Calculated properties

wurtzite AlN (P63mc), Ca on Al's site, charge +1, spin 1, about Cs symmetry by r²SCAN on HSE06 geometries → total spin population on the Al atoms -0.01 electrons, total spin population on the Ca atoms 0.10 electrons, total spin population on the N atoms 1.91 electrons
α-Al2O3 (R-3c), interstitial Co, charge +2, spin 3/2, about Ci symmetry by DD-PBE0 on HSE06 geometries → total spin population on the Al atoms -0.01 electrons, total spin population on the Co atoms 2.64 electrons, total spin population on the O atoms 0.37 electrons